Simulation summary

1. amorphous InGaZnO4 generated with a cooling rate of 270 K/ps, In atom (bonded to 5 O; to 6 O without the defect; 2.55 Å from the defect) at an O vacancy (charge +2; the missing O was bonded to 2 In and 1 Ga; nearest metals In at 2.6 Å, In at 2.6 Å, Zn at 2.8 Å, In at 2.9 Å and Ga at 3.1 Å): HSE06 on r2SCAN geometries (remark: such values missed their lab check, which had only other elements; a learned potential made the glass) quadrupole coupling C_Q of ¹¹⁵In 292 MHz